tetragonal B4P3Sb (I-42m) was studied in PET-OMat-S (machine-learned potential), where its atomic volume equals 13 Å3/atom.
Within GGA-PBEsol, C_i (q = 0) in tetragonal Ni2VSi3 (P-4m2) (24-atom supercell, elemental reference states) is found to have an E_form of 1.5 eV.
The (110) surface of MgPd2Sb (Fm-3m) (4.6 Å film) was studied in LDA (remark: doubtful: it includes the strain energy of another functional's geometry), where its γ_surf equals 0.9 J/m^2.
Within r²SCAN, monoclinic Bi2Sr3Ba3SbCl3 (Cm) is found to have a formation energy of -1.8 eV per atom.